{"formula": "calcite-type FeBO3", "sg": "R-3c", "xc": "r2SCAN", "computed direct gap Eg^dir [eV]": 1.77}